With PBEsol, we obtain for CoNiCu2 (P3m1) a V/N of 11 A^3/atom.
Calculations on InSe (Cmcm) with r2SCAN+D3(BJ) yield a V/N of 30 A^3/atom.
Calculations on LaCeInGe2 (Cmmm) with HSE06 (remark: doubtful) yield a V/N of 26 A^3/atom.
With SevenNet-0 (machine-learned potential), we obtain for SrLaAgSe3 (P21/m) a V/N of 27 A^3/atom.